DFT results

r2SCAN+rVV10 predicts that YP12I3 (P-1) has a CBM effective mass of 0.35 m_e. r²SCAN gives ZnTeO4 (#13) a CBM effective mass of 0.28 m_e. r²SCAN gives chromium mononitride (#194) a CBM effective mass of 1.14 m_e. r2SCAN+rVV10 gives TlNbS3 (#62) a CBM effective mass of 0.88 m_e.